According to HSE06+SOC, free carriers (electrons) in AgIn$_{2}$SbTe$_{2}$ (Cmc2$_{1}$) has a thermopower at 300 K for a doping level of 1e+18 cm⁻³ of -165 μV/K and a thermopower at 300 K for a doping level of 1e+19 cm⁻³ of -54 μV/K.